First-principles data

Calculations on a neutral In-on-Hf antisite in HfPt4In (space group P21/m) (24-atom cell) with r2SCAN+SOC yield a density of states within about 0.4 eV of the Fermi level of 0.420 states/eV per atom.

Calculations on a cobalt-for-nickel substitution (Co_Ni) (site 1 of 2) in rhombohedral SrNi₄O₈ (space group R-3m) (25% Co) with WC yield a density of states within about 0.4 eV of the Fermi level of 0.574 states/eV per atom, a spin polarisation near the Fermi level of 37.45 %, a net spin moment of the cell of 0.932 μB and a largest spin moment on one atom of 0.240 μB.

Calculations on a niobium-for-tantalum substitution (Nb_Ta) in rhombohedral Ta₃W₂Mo₃ (space group R-3m) (1 in 12) with vdW-DF yield a density of states within about 0.4 eV of the Fermi level of 0.559 states/eV per atom.

With N12, we obtain for a chlorine-for-selenium substitution (Cl_Se) (next to 1 Hf and 2 Ti) in a sheet of HfTi₂VSe₈ (1 in 16) a density of states within about 0.4 eV of the Fermi level of 0.438 states/eV per atom, a spin polarisation near the Fermi level of 54.88 %, a net spin moment of the cell of 3.184 μB and a largest spin moment on one atom of 1.309 μB.

Calculations on NpH3 (space group P-3m1) with PBEsol yield a density of states within about 0.4 eV of the Fermi level of 1.084 states/eV per atom and a largest spin moment on one atom of 2.737 μB.

With PBEsol, we obtain for the neutral calcium self-interstitial (Caᵢ) in tetragonal Ca₂Pt₄GaSn₃ (space group P-4m2) (30-atom cell) a density of states within about 0.4 eV of the Fermi level of 0.416 states/eV per atom.

With LDA, we obtain for a neutral magnesium vacancy defect (Vac_Mg) (next to 2 Al and 10 Mg) in hexagonal Mg₁₄CuAl (space group P-6m2) (48-atom cell) a density of states within about 0.4 eV of the Fermi level of 0.367 states/eV per atom.

Calculations on a nickel-for-silver substitution (Ni_Ag) in monoclinic CsAgF₃ (space group C2/m) (1 in 6) with HSE06 (remark: doubtful: the cells may be in different spin or electronic states, so their differences needn't come from the stated change) yield a density of states within about 0.4 eV of the Fermi level of 0.159 states/eV per atom.

Calculations on Ta8BiS15 (space group R3m) with optB88-vdW yield a density of states within about 0.4 eV of the Fermi level of 0.489 states/eV per atom.

Calculations on a platinum-for-nickel substitution (Pt_Ni) in tetragonal Zr₄NiP (space group P4/mcc) (25% Pt) with LDA yield a density of states within about 0.4 eV of the Fermi level of 0.934 states/eV per atom.

With PBEsol, we obtain for a neutral oxygen vacancy defect (Vac_O) (next to 3 Y and 1 Zr) in rhombohedral Y₆ZrO₁₂ (space group R-3) (38-atom cell) a density of states within about 0.4 eV of the Fermi level of 0.626 states/eV per atom.

With r2SCAN, we obtain for a tin-for-aluminum substitution (Sn_Al) in tetragonal Ag₂CuAl (space group P4mm) (1 in 8) a density of states within about 0.4 eV of the Fermi level of 0.241 states/eV per atom.